| Crystal | Case | Theory | Remark | Result |
|---|---|---|---|---|
| addition of H⁺ and Cl⁻ to neutral [Sb(OH)$_3$] in water to form [SbCl(OH)$_2$] with elimination of H$_2$O | - | LC-ωPBE-D3(BJ)/SMD//B3LYP-D4 with no outer waters and a literature proton hydration energy | not checked against measurements, and ωB97M-V/SMD's mean absolute error on binding constants is 8.1 log units | common logarithm of the reaction equilibrium constant at 25 °C 9.1 |
| reaction [VO$_2$(OH)$_2$]⁻ + C$_3$H$_4$O$_4$ ⇌ [VO$_2$(C$_3$H$_2$O$_4$)(H$_2$O)]⁻ + H$_2$O in aqueous solution | ligand, in any protonation state: malonate | ωB97M-V/SMD//B3LYP-D4 with 12 explicit outer waters plus a DLPNO-CCSD(T) correction found without them | not checked against measurements, and ωB97M-V/SMD's mean absolute error on binding constants is 1.8 log units; a large T1 diagnostic | common logarithm of the reaction equilibrium constant at 25 °C 5.0 |
| aqueous ligand substitution [Sb(OH)$_3$] + C$_5$H$_8$O$_2$ → [Sb(C$_5$H$_7$O$_2$)(OH)$_2$] + H$_2$O | ligand, in any protonation state: acetylacetonate | ωB97M-V/C-PCM//B3LYP-D4 with no outer waters | not checked against measurements, and ωB97M-V/SMD's mean absolute error on binding constants is 8.1 log units | common logarithm of the reaction equilibrium constant at 25 °C -1.5 |
| reaction [Sb(HO$_2$)$_2$(OH)$_4$]⁻ + H$_2$O$_2$ ⇌ [Sb(HO$_2$)$_3$(OH)$_3$]⁻ + H$_2$O in aqueous solution | ligand, in any protonation state: peroxide | ωB97M-V/SMD//B3LYP-D4 with 12 explicit outer waters | not checked against measurements, and ωB97M-V/SMD's mean absolute error on binding constants is 1.8 log units | common logarithm of the reaction equilibrium constant at 25 °C -1.2; standard reaction Gibbs energy at 25 °C 6.7 kJ/mol |
| the aqueous equilibrium [Zr(OH)4(H2O)2] + C3H7NO2 ⇌ [Zr(C3H6NO2)(OH)3(H2O)] + 2 H2O | ligand, in any protonation state: L-alaninate | r2SCAN-D4/SMD//B3LYP-D4 with no outer waters | not checked against measurements, and ωB97M-V/SMD's mean absolute error on binding constants is 8.1 log units | common logarithm of the reaction equilibrium constant at 25 °C 5.4 |
| solution equilibrium [TiO(OH)$_4$]^2- + C$_6$H$_6$O$_2$ <=> [TiO(C$_6$H$_4$O$_2$)(OH)$_2$]^2- + 2 H$_2$O with water as the solvent | ligand, in any protonation state: catecholate | PBE0-D3(BJ)/SMD//B3LYP-D4 with 12 explicit outer waters | not checked against measurements, and ωB97M-V/SMD's mean absolute error on binding constants is 1.8 log units | common logarithm of the reaction equilibrium constant at 25 °C 10.0 |
| aqueous ligand substitution [MoO$_2$(OH)$_2$(H$_2$O)] + C$_6$H$_5$NO$_2$ → [MoO$_2$(C$_6$H$_4$NO$_2$)(OH)(H$_2$O)] + H$_2$O | ligand, in any protonation state: picolinate | ωB97M-V/SMD//B3LYP-D4 with 12 explicit outer waters plus a DLPNO-CCSD(T) correction found without them | not checked against measurements, and ωB97M-V/SMD's mean absolute error on binding constants is 1.8 log units; a structure keeps a stray imaginary mode | common logarithm of the reaction equilibrium constant at 25 °C 9.3 |
| aqueous ligand substitution [MoO(OH)$_3$(H$_2$O)] + NH$_2$OH → [MoO(NH$_2$OH)(OH)$_3$] + H$_2$O | ligand, in any protonation state: hydroxylamine | ωB97M-V/SMD//B3LYP-D4 with no outer waters | not checked against measurements, and ωB97M-V/SMD's mean absolute error on binding constants is 8.1 log units | common logarithm of the reaction equilibrium constant at 25 °C 5.8; standard reaction Gibbs energy at 25 °C -33.3 kJ/mol |
| aqueous ligand substitution [Si(OH)$_4$] + C$_6$H$_5$NO$_2$ → [Si(C$_6$H$_4$NO$_2$)(OH)$_3$] + H$_2$O | ligand, in any protonation state: picolinate | LC-ωPBE-D3(BJ)/SMD//B3LYP-D4 with no outer waters | not checked against measurements, and ωB97M-V/SMD's mean absolute error on binding constants is 8.1 log units | common logarithm of the reaction equilibrium constant at 25 °C -3.6 |
| solution equilibrium [Sn(OH)$_6$]^2- + C$_3$H$_4$O$_4$ <=> [Sn(C$_3$H$_2$O$_4$)(OH)$_4$]^2- + 2 H$_2$O with water as the solvent | ligand, in any protonation state: malonate | LC-ωPBE-D3(BJ)/SMD//B3LYP-D4 with no outer waters | not checked against measurements, and ωB97M-V/SMD's mean absolute error on binding constants is 8.1 log units | common logarithm of the reaction equilibrium constant at 25 °C 17.8 |
| aqueous ligand substitution [WO$_2$(C$_2$H$_4$NO$_2$)(OH)(H$_2$O)] + C$_2$H$_5$NO$_2$ → [WO$_2$(C$_2$H$_4$NO$_2$)(C$_2$H$_5$NO$_2$)(OH)] + H$_2$O | ligand, in any protonation state: glycinate | ωB97M-V/C-PCM//B3LYP-D4 with no outer waters | not checked against measurements, and ωB97M-V/SMD's mean absolute error on binding constants is 8.1 log units | common logarithm of the reaction equilibrium constant at 25 °C 4.4 |
| aqueous ligand substitution [MoO$_2$(OH)$_2$(H$_2$O)] + C$_3$H$_6$O$_3$ → [MoO$_2$(C$_3$H$_5$O$_3$)(OH)(H$_2$O)] + H$_2$O | ligand, in any protonation state: L-lactate | r2SCAN-D4/SMD//B3LYP-D4 with 12 explicit outer waters | not checked against measurements, and ωB97M-V/SMD's mean absolute error on binding constants is 1.8 log units | common logarithm of the reaction equilibrium constant at 25 °C 5.5 |
| aqueous equilibrium [TiO(H2O)5]²⁺ + Cl⁻ + H⁺ ⇌ [TiCl(OH)(H2O)4]²⁺ + H2O | - | ωB97M-V/C-PCM//B3LYP-D4 with no outer waters and a literature proton hydration energy | not checked against measurements, and ωB97M-V/SMD's mean absolute error on binding constants is 8.1 log units | common logarithm of the reaction equilibrium constant at 25 °C -7.5 |
| exchange equilibrium [Sn(HO$_2$)(OH)$_5$]^2- + H$_2$O$_2$ <=> [Sn(HO$_2$)$_2$(OH)$_4$]^2- + H$_2$O in aqueous medium | ligand, in any protonation state: peroxide | PBE0-D3(BJ)/SMD//B3LYP-D4 with 12 explicit outer waters | not checked against measurements, and ωB97M-V/SMD's mean absolute error on binding constants is 1.8 log units | common logarithm of the reaction equilibrium constant at 25 °C 0.2 |
| reaction [TaF$_4$(OH)$_2$]⁻ + HF ⇌ [TaF$_5$(OH)]⁻ + H$_2$O in aqueous solution | - | PBE0-D3(BJ)/SMD//B3LYP-D4 with 12 explicit outer waters | not checked against measurements, and ωB97M-V/SMD's mean absolute error on binding constants is 1.8 log units | common logarithm of the reaction equilibrium constant at 25 °C 3.5 |
| aqueous ligand substitution [As(OH)$_3$] + C$_3$H$_4$O$_4$ → [As(C$_3$H$_3$O$_4$)(OH)$_2$] + H$_2$O | ligand, in any protonation state: malonate | r2SCAN-D4/SMD//B3LYP-D4 with no outer waters | not checked against measurements, and ωB97M-V/SMD's mean absolute error on binding constants is 8.1 log units | common logarithm of the reaction equilibrium constant at 25 °C -1.0 |
| addition of H⁺ and Cl⁻ to neutral [ZrCl$_2$(OH)$_2$(H$_2$O)$_2$] in water to form [ZrCl$_3$(OH)(H$_2$O)$_2$] with elimination of H$_2$O | - | ωB97M-V/SMD//B3LYP-D4 with 12 explicit outer waters | not checked against measurements, and ωB97M-V/SMD's mean absolute error on binding constants is 1.8 log units | common logarithm of the reaction equilibrium constant at 25 °C -0.3; standard reaction Gibbs energy at 25 °C 1.9 kJ/mol |
| exchange equilibrium [Ge(OH)$_6$]^2- + H$_2$O$_2$ <=> [Ge(HO$_2$)(OH)$_5$]^2- + H$_2$O in aqueous medium | ligand, in any protonation state: peroxide | LC-ωPBE-D3(BJ)/SMD//B3LYP-D4 with no outer waters | not checked against measurements, and ωB97M-V/SMD's mean absolute error on binding constants is 8.1 log units | common logarithm of the reaction equilibrium constant at 25 °C 3.6 |
| reaction [SbF$_2$(OH)$_4$]⁻ + HF ⇌ [SbF$_3$(OH)$_3$]⁻ + H$_2$O in aqueous solution | - | DLPNO-CCSD(T)/CBS//B3LYP-D4 plus ωB97M-V/SMD solvation with no outer waters | not checked against measurements, and ωB97M-V/SMD's mean absolute error on binding constants is 8.1 log units | common logarithm of the reaction equilibrium constant at 25 °C 6.2 |
| aqueous equilibrium [Hf(OH)4(H2O)2] + C2F3O2⁻ + H⁺ ⇌ [Hf(C2F3O2)(OH)3(H2O)3] | ligand, in any protonation state: trifluoroacetate | r2SCAN-D4/SMD//B3LYP-D4 with 12 explicit outer waters | not checked against measurements, and ωB97M-V/SMD's mean absolute error on binding constants is 1.8 log units | common logarithm of the reaction equilibrium constant at 25 °C 5.8 |
| the aqueous equilibrium [SnF(OH)5]²⁻ + HF ⇌ [SnF2(OH)4]²⁻ + H2O | - | ωB97M-V/SMD//B3LYP-D4 with 12 explicit outer waters plus a DLPNO-CCSD(T) correction found without them | not checked against measurements, and ωB97M-V/SMD's mean absolute error on binding constants is 1.8 log units | common logarithm of the reaction equilibrium constant at 25 °C 6.4 |
| reaction [TeO(OH)$_5$]⁻ + H$_2$O$_2$ ⇌ [TeO(HO$_2$)(OH)$_4$]⁻ + H$_2$O in aqueous solution | ligand, in any protonation state: peroxide | r2SCAN-D4/SMD//B3LYP-D4 with no outer waters | not checked against measurements, and ωB97M-V/SMD's mean absolute error on binding constants is 8.1 log units | common logarithm of the reaction equilibrium constant at 25 °C 1.1 |
| aqueous conversion of [Ti(OH)$_4$(H$_2$O)$_2$] and C$_3$H$_6$O$_3$ into [Ti(C$_3$H$_4$O$_3$)(OH)$_2$(H$_2$O)$_2$] with elimination of 2 H$_2$O | ligand, in any protonation state: L-lactate | LC-ωPBE-D3(BJ)/SMD//B3LYP-D4 with no outer waters | not checked against measurements, and ωB97M-V/SMD's mean absolute error on binding constants is 8.1 log units | common logarithm of the reaction equilibrium constant at 25 °C 9.8 |
| the aqueous equilibrium [Ta(O2)(OH)3(H2O)2] + H2O2 ⇌ [Ta(O2)2(OH)(H2O)3] + H2O | ligand, in any protonation state: peroxide | PBE0-D3(BJ)/SMD//B3LYP-D4 with 12 explicit outer waters | not checked against measurements, and ωB97M-V/SMD's mean absolute error on binding constants is 1.8 log units | common logarithm of the reaction equilibrium constant at 25 °C 6.1 |
| the aqueous equilibrium [Ge(OH)5]⁻ + C4H6O6 ⇌ [Ge(C4H4O6)(OH)3(H2O)]⁻ + H2O | ligand, in any protonation state: L-tartrate | DLPNO-CCSD(T)/CBS//B3LYP-D4 plus ωB97M-V/SMD solvation with no outer waters | not checked against measurements, and ωB97M-V/SMD's mean absolute error on binding constants is 8.1 log units | common logarithm of the reaction equilibrium constant at 25 °C 8.2 |
| aqueous conversion of [Ti(C$_2$H$_4$NO$_2$)(OH)$_3$(H$_2$O)] and C$_2$H$_5$NO$_2$ into [Ti(C$_2$H$_4$NO$_2$)$_2$(OH)$_2$] with elimination of 2 H$_2$O | ligand, in any protonation state: glycinate | LC-ωPBE-D3(BJ)/SMD//B3LYP-D4 with no outer waters | not checked against measurements, and ωB97M-V/SMD's mean absolute error on binding constants is 8.1 log units | common logarithm of the reaction equilibrium constant at 25 °C 4.5 |
| reaction [Sb(OH)$_4$]⁻ + C$_3$H$_4$O$_4$ ⇌ [Sb(C$_3$H$_2$O$_4$)(OH)$_2$(H$_2$O)]⁻ + H$_2$O in aqueous solution | ligand, in any protonation state: malonate | ωB97M-V/SMD//B3LYP-D4 with 12 explicit outer waters plus a DLPNO-CCSD(T) correction found without them | not checked against measurements, and ωB97M-V/SMD's mean absolute error on binding constants is 1.8 log units | common logarithm of the reaction equilibrium constant at 25 °C 9.4 |
| the aqueous equilibrium [AsO2(HO2)2]⁻ + H2O2 + H2O ⇌ [As(HO2)3(OH)3]⁻ | ligand, in any protonation state: peroxide | r2SCAN-D4/SMD//B3LYP-D4 with no outer waters | not checked against measurements, and ωB97M-V/SMD's mean absolute error on binding constants is 8.1 log units | common logarithm of the reaction equilibrium constant at 25 °C -0.5 |
| aqueous ligand substitution [WOF$_3$(H$_2$O)$_2$] + HF → [WF$_4$(OH)(H$_2$O)] + H$_2$O | - | ωB97M-V/C-PCM//B3LYP-D4 with no outer waters | not checked against measurements, and ωB97M-V/SMD's mean absolute error on binding constants is 8.1 log units | common logarithm of the reaction equilibrium constant at 25 °C -2.4 |
| the aqueous equilibrium [Hf(OH)4(H2O)2] + Br⁻ + H⁺ ⇌ [HfBr(OH)3(H2O)2] + H2O | - | r2SCAN-D4/SMD//B3LYP-D4 with no outer waters and a literature proton hydration energy | not checked against measurements, and ωB97M-V/SMD's mean absolute error on binding constants is 8.1 log units | common logarithm of the reaction equilibrium constant at 25 °C 7.2 |
| the aqueous equilibrium [Zr(OH)4(H2O)2] + C2H2O4 ⇌ [Zr(C2O4)(OH)2(H2O)3] + H2O | ligand, in any protonation state: oxalate | PBE0-D3(BJ)/SMD//B3LYP-D4 with no outer waters | not checked against measurements, and ωB97M-V/SMD's mean absolute error on binding constants is 8.1 log units | common logarithm of the reaction equilibrium constant at 25 °C 14.6 |
| aqueous conversion of [Ti(OH)$_4$(H$_2$O)$_2$] and C$_6$H$_{13}$NO$_4$ into [Ti(C$_6$H$_{11}$NO$_4$)(OH)$_2$] with elimination of 4 H$_2$O | ligand, in any protonation state: bicinate | ωB97M-V/C-PCM//B3LYP-D4 with no outer waters | not checked against measurements, and ωB97M-V/SMD's mean absolute error on binding constants is 8.1 log units | common logarithm of the reaction equilibrium constant at 25 °C 15.5 |